Computed values

Compound & Space group & Case & Theory & Remark & Result \\
\hline
ordered W$_{1.5}$Mo$_{1.5}$Rh & P$\bar{4}$m2, tetragonal & - & LDA & - & V/N 15 A^3/atom \\
indium gallium aluminum phosphide (In$_{2}$GaAlP$_{4}$) & Cm, monoclinic & (100) plane strained biaxially by -2.4% & PBEsol & without LO-TO splitting & highest optical phonon frequency at Γ 430 1/cm \\
3R-AlCuO$_{2}$ & - & (10$\bar{1}$0) plane strained biaxially by +3% & rigid-ion Morse (force field) & - & elastic strain energy 26.51 meV per atom; mean in-plane stress (negative in compression) 13.22 GPa \\
LaCuSe2 & Pmma & on the lattice of LaCuS2 & HSE06 & - & calculated band gap 0.5 eV \\
copper silver oxide (Cu$_{3}$Ag$_{3}$O$_{2}$) & P1, triclinic & - & HSE12 & doubtful & calculated band gap 0.4 eV \\
AsN$_{2}$SbV$_{4}$ & P$\bar{6}$m2, hexagonal & - & r2SCAN & - & enthalpy of formation -0.7 eV/atom \\
cadmium antimonide (CdSb$_{2}$) & I4$_{1}$22, tetragonal & (110) plane strained biaxially by -0.75% & MACE-MPA-0 (machine-learned potential) & - & V/N 33 A^3/atom \\
AsPSiZn & Cc, monoclinic & - & MVS & - & hole effective mass (harmonic mean over directions) 0.277 m0 \\
Ba$_{4}$Cl$_{5}$P & Immm, orthorhombic & - & MACE-MPA-0 (machine-learned potential) & without LO-TO splitting & highest optical phonon frequency at Γ 212 1/cm \\
ordered Mg$_{0.8}$Zn$_{0.2}$O & R$\bar{3}$m, rhombohedral & at p = 6 GPa & DD-PBE0 & - & calculated band gap 6.8 eV \\
magnesium beryllium telluride (Mg$_{2}$BeTe$_{3}$) & Cc, monoclinic & - & r2SCAN-L & - & V/N 29 A^3/atom \\
AuBaFSe & P4/nmm, tetragonal & - & r2SCAN & - & conduction-band effective mass 0.31 m0 \\
strontium gallium indium sulfide (SrGaInS$_{4}$) & P4/nbm, tetragonal & - & r2SCAN+D3(BJ)-ATM+SOC & - & enthalpy of formation -1.3 eV/atom \\
Mg2TeSe & P4/mmm & 3 + 3 superlattice & WC & doubtful: it includes the strain energy of another functional's geometry & enthalpy of formation -1.0 eV/atom \\
S$_{3}$Se$_{3}$Sn$_{2}$Ti & P3m1, trigonal & - & PET-OMAD-S+D3(BJ) (machine-learned potential) & - & enthalpy of formation -0.7 eV/atom \\
Ga7P5Sb2 & R3m & on the lattice of In7P5Sb2 & PET-MAD-S 1.6 (machine-learned potential) & - & min. optical phonon freq. at Γ (imag. as negative) 32.44 1/cm \\